DFT results

SiO2 on (11-20) 4H-SiC, Si atom (bonded to 2 O at 1.64 to 1.66 Å, 1 C at 1.97 Å and 1 Si at 2.52 Å; 1.3 Å from the defect's centre; 0.8 Å into the amorphous SiO2 from the interface) at an O vacancy with added H (charge -1; 0.8 Å into the amorphous SiO2 from the interface) in a stack | PBEsol ΔSCF on HSE06 geometries (remark: atoms' shifts narrowly missed their lab check; one small model of the interface; its carriers may lie in a trap of the stack's own; the passivant doesn't stay bonded at the defect; the frozen core made Si's shifts 12% too large in test molecules) | core-level Si 2p binding-energy shift (relative to the same atom without the defect): -1.18 eV | initial-state part of the Si 2p shift (relative to the same atom without the defect): -0.73 eV | final-state (screening) part of the Si 2p shift (relative to the same atom without the defect): -0.45 eV